First-principles data

Crystal, Space group, System, Method, Remark, Result
2H-AlN, -, "Zr_Al-Ca_Al pair, charge -1, spin 1/2, about Cs symmetry, nucleus: Al with 4 N at 1.89 to 1.90 Å, 5.29 Å from the atom with the most spin", DD-PBE0 on HSE06 geometries, the isotropic part lacks core polarization, ²⁷Al Fermi contact coupling A_iso 7.12 MHz; axial part b of the aluminum-27 hyperfine interaction (A∥ = A_iso + 2b) 0.41 MHz
bare Ru(0001) surface, -, "one impact of a neutral 25 eV Ar atom, normal incidence, impact parameter 0.77 Å to a topmost Ru and 1.30 Å to a second Ru 2.0 Å below the top, T = 0 K, at maximum force on the projectile", r2SCAN, "not checked against measurements; one trajectory, not a mean", potential energy change ΔE_pot from the resting slab and far-off projectile 15.62 eV
amorphous InGaZnO_x (In/Ga/Zn molar ratio 1/2/1), -, "Ga atom (with a share of the trapped electrons; neighbours O at 1.91, 1.92 and 1.93 Å; nearest metal Ga at 2.57 Å; 1.44 Å from the defect) at an O vacancy (charge 0; the missing O was bonded to 1 In and 2 Ga; nearest metals Ga at 1.4 Å, Ga at 1.5 Å, In at 3.3 Å, In at 3.4 Å and Ga at 3.5 Å)", r2SCAN ΔSCF, not checked against measurements; a learned potential made the glass; includes a lasting rearrangement of the glass, Ga 2p BE shift vs. mean Ga BE of the defect-free film -0.20 eV
c-BN, -, "V_B-O_N pair, charge +1, spin 3/2, about C3v symmetry, nucleus: B with 4 N at 1.56 Å, 3.82 Å from the atom with the most spin, mean of 6 alike", PBEsol on HSE06 geometries, a state with opposed spins is lower; not HSE06's ground state, ¹¹B Fermi contact term A_iso 0.44 MHz; ¹¹B anisotropic hyperfine constant b (A∥ = a + 2b) 0.33 MHz; boron-11 quadrupole coupling constant (QCC) 0.04 MHz; atomic spin population (Voronoi partitioning) 0.005 electrons
Hf at the coincidence interface of Cu(111) with Al-terminated α-Al2O3(0001), -, "one solute atom per 0.72 nm², matched at 13:4 surface cells, rotated by 13.9°, Al2O3 strained by -4.2% and -4.2%", PBEsol, "the same calculation in r2SCAN missed its lab check; an idealized interface, with no sites tried inside the Al2O3; the cell's two interfaces act on each other across the thin layer; the fracture surfaces are metastable", "change in Griffith work of interfacial separation per solute atom (Rice-Wang, negative if embrittling), solute on the copper fracture surface 1.31 eV"
hydroxylated α-Al₂O₃(0001) with 5.1 terminal and 5.1 bridging OH per nm², -, "reaction O-H* + GaMe3 → O-GaMe2* + CH4 (first ligand exchange), 1.37 nm² surface cell", r2SCAN+rVV10, not checked against measurements, "energy change on reactant adsorption (adsorbed minus separated) -0.99 eV; reaction energy after byproduct desorption, relative to the separated reactants -2.05 eV; net energy change from isolated reactants to isolated products at the most favorable site examined -2.24 eV; energy of the adsorbed products relative to the separated reactants, prior to desorption -1.95 eV"
Al-substituted wurtzite ZnO (cation-site fraction 4.17%) with compensating cation vacancies (cation-site fraction 2.08%), -, "zero external stress, random alloy modelled by one Zn₄₅Al₂O₄₈ SQS", r2SCAN+rVV10, -, unit-cell volume per cation site 23.22 Å³; lattice constant ratio (c/a) 1.610; average internal parameter u 0.3804
ordered In₀.₂₅Al₀.₇₅As, "P4̄3m, cubic", "Cd_In defect, ordered alloy, elemental reference states for all atomic chemical potentials", HSE06, not checked against measurements, formation energy with the Fermi level at midgap 0.55 eV; favoured charge state with the Fermi energy at the middle of the band gap -1 e; formation energy in the 0 charge state with the Fermi level at the valence band maximum 1.34 eV; formation energy in the -1 charge state with the Fermi level at the valence band maximum 1.63 eV
amorphous InGaZnO_x (In/Ga/Zn molar ratio 10/1/1), -, "O atom (bonded to 3 In and 1 Ga; 2.61 Å from the defect) at an O vacancy with one H 3.3 Å away (charge -1; as H on metal; the missing O was bonded to 2 Ga and 1 Zn; the metals nearest to the vacant site are Ga at 1.6 Å, In at 2.0 Å, Ga at 2.2 Å, Zn at 3.3 Å and In at 3.7 Å)", LAK on r2SCAN geometries, "such values missed their lab check; a learned potential made the glass; it may ionize in a larger cell; metals trap two of the electrons, and in HSE06 such forms are almost never as stable as charge +1; includes a lasting rearrangement of the glass", ¹⁷O quadrupolar coupling constant C_Q -3.63 MHz
a free-standing (110) film of 4 cation layers cut from rutile (P42/mnm) GeO2, -, "2×1 cell, with 2 HCl taken up on each face per 36 Å² cell", r2SCAN+rVV10, not checked against measurements, "vertical distance from cation layer 1 to cation layer 2, counted from the surface and averaged over the upper and lower faces 3.121 angstrom; vertical distance from cation layer 2 to cation layer 3, counted from the surface and averaged over the upper and lower faces 3.108 angstrom"
HCOOH* → HCO* + OH* elementary step on molybdenum (110) with 2.3 acac ligands per square nanometre, -, "1.75 nm² cell, acac: acetylacetonate", rev-vdW-DF2, this method missed its lab check on clean surfaces' barriers; the layer has a lower arrangement that the search missed; any barrier to entering the layer is left out, transition-state energy referenced to the vapor-phase reactant -0.57 eV
hydroxylated monoclinic HfO₂(1̄11) with terminal and bridging OH densities of 2.3 and 2.3 nm⁻² respectively, -, "band of the C-C stretch of CH bonded to two C and Ru (the lower in wavenumber of 2 such; one mode per cell) at the reacting site after the step O-H* + RuCp2 → O-Ru(C5H5)* + CpH, 1.3 nm² supercell", rev-vdW-DF2, not checked against measurements; the product may have lower forms, IR intensity per cell with the field normal to the surface 6.8 km/mol
ordered Ga₀.₂₅Al₀.₇₅P, "P4̄3m, cubic", "Sb_Al defect, ordered alloy, elemental reference states for all atomic chemical potentials", rev-vdW-DF2 with HSE06 band edges, not checked against measurements, formation energy with the Fermi level at midgap 3.03 eV; favoured charge state with the Fermi energy at the middle of the band gap 1 e
4H-SiC, "P6₃mc, hexagonal", "Pd_Si defect, 4H polytype, charge 0, spin 1, on the hexagonal site of Si, about Cs symmetry, nucleus: C with 4 Si at 1.88 to 1.89 Å, 4.75 Å from the atom with the most spin, mean of 6 alike", r2SCAN on HSE06 geometries, the ground state is unsure; in a test radical the isotropic part was over 25% off the all-electron value, isotropic HFCC for ¹³C 6.18 MHz; dipolar ¹³C hyperfine coupling constant T (A∥ = a_iso + 2T) 1.06 MHz
CH₂CCHN adsorbed on the Al/Cu-terminated (101) surface of θ-CuAl₂, -, -, rev-vdW-DF2, the surface itself rearranges, "shortest C-Cu distance (adsorbate C, surface Cu) 2.10 angstrom; shortest C-Al distance (adsorbate C, surface Al) 1.99 angstrom; shortest N-Al distance (adsorbate N, surface Al) 1.93 angstrom; largest C-H bond length inside the adsorbate 1.10 angstrom; d_max(C-C) within the adsorbate 1.43 angstrom; r(C–N) within the adsorbate 1.42 angstrom"
Si-substituted wurtzite AlN (cation-site fraction 6.25%) with compensating cation vacancies (cation-site fraction 2.08%), -, "(0001) layer, 0% biaxial strain, one quasi-random Al₄₄Si₃N₄₈ structure, lowest polarization-inversion path found with no constraint on the path, 48 formula units", PBEsol, not checked against measurements, polarisation switching barrier 70.1 meV per formula unit
grain-boundary diffusion of Mg in the fcc Cu Σ5 (001) twist boundary, -, -, RPBE, the same calculation in r2SCAN missed its lab check; may depend on the cell's width, activation energy for migration of the Mg–vacancy pair on Cu sites along [310] 0.52 eV; activation energy for migration of the Mg–vacancy pair on Cu sites along [1̄30] 0.71 eV
diamond cubic Si, Fd-3m, "Au on Si's site next to Bi on Si's site, in its lowest form at each charge", DD-r2SCAN, the spin is unsure, minimum principal component of the elastic dipole tensor for q = 0 (positive = expansive) 1.5 eV; intermediate eigenvalue of the elastic dipole tensor in charge state 0 (positive for lattice expansion) 15.1 eV; largest eigenvalue of the defect force-dipole tensor at charge 0 (positive when the defect expands the lattice) 17.1 eV
beta-Ga₂O₃, -, "Ti_Ga-C_O pair, charge 0, spin 1/2, on the Ga site with 6 O at a mean 2.00 Å and the O site with 3 Ga at a mean 1.87 Å, about Cs symmetry, nucleus: Ti with 1 C at 1.91 Å and 5 O at 1.92 to 2.15 Å, part of the defect, 1.91 Å from the atom with the most spin", r2SCAN on HSE06 geometries, this charge is never the stable one, atomic spin population (Voronoi partitioning) 0.115 electrons
H/GaN(0001̄), -, "reaction GaH(g) → GaH* (adsorption of a growth species), H on 3 of every 4 surface atoms, 1.05 nm² slab cell", rev-vdW-DF2//r2SCAN+rVV10, not checked against measurements, adsorption energy (negative values indicate binding) -1.33 eV
pristine Pt(111), -, "surface Pt atom (bonded to 9 Pt, and to C and Ni of the adsorbate; 0.1 Å above the adsorbate-free surface's top heavy atom) beside the adsorbed product of the step Ni(CO)4 → Ni(CO)3* + CO*, θ = 0.94 nm⁻²", r2SCAN+rVV10, the program warned about the relaxation's electronic state; the product may have lower forms, shortest Pt-Pt bond distance 2.77 angstrom; Pt-Pt bond length (max) 2.88 angstrom; Pt–C bond length to the adsorbate 2.10 angstrom; Pt–Ni bond length to the adsorbate 2.59 angstrom
amorphous indium gallium oxide with an atomic In:Ga ratio of 1:1, -, "O atom (bonded to 3 In and 1 Ga; 3.44 Å from the defect) at interstitial H (charge -1; as a hydroxyl; nearest metals Ga at 2.4 Å, In at 2.5 Å, In at 2.6 Å, Ga at 3.1 Å and In at 3.2 Å)", HSE06 on r2SCAN geometries, "such values missed their lab check; a learned potential made the glass; metals trap two of the electrons, and in HSE06 such forms are almost never as stable as charge +1; includes a lasting rearrangement of the glass", ¹⁷O quadrupolar coupling constant C_Q -2.30 MHz
"hydroxylated wurtzite ZnO(0001), with 5.6 bridging OH per nm²", -, "C atom (in C2H5OZn; bonded to 3 H and C) of the adsorbed product of the step O-ZnEt* + N2O → O-Zn(OEt)* + N2 (earlier: ZnEt2 binds at O-H and loses Et as C2H6), coverage 0.92 per nm²", HSE06 ΔSCF on r2SCAN+rVV10 geometries, "its lab check passed, but had no case like this; the slab has an unscreened polarization field; the slab's own field lowers the top's lines by roughly 0.2 eV against the substrate's; the product may have lower forms", "C 1s BE (vs. E_vac of the adsorbate-free surface, one-point calibration to experiment) 288.01 eV"
antiferroelectric orthorhombic (Pbca) HfO₂ doped with nitrogen at 3.12% of the anion sites and compensated by vacancies at 1.56% of the oxygen sites, -, "Hf₃₂O₆₁N₂ supercell in its lowest-energy orientation, clamped to the -2% biaxially strained (111) plane of the polar phase", LDA, not checked against measurements, short lattice constant of the pseudocubic cell 4.918 angstrom; intermediate pseudocubic lattice parameter 4.993 angstrom; largest pseudocubic lattice parameter 5.135 angstrom